First-principles data

PET-OMat-S (machine-learned potential) predicts that Ba₂AlTaO₆ (barium aluminum tantalate) [P4/mmm] has a volume of 13.2 Å³/atom.
DFT (LDA) gives Al₃As₂Sb [P3m1] a mean electron effective mass of 0.09 m_e.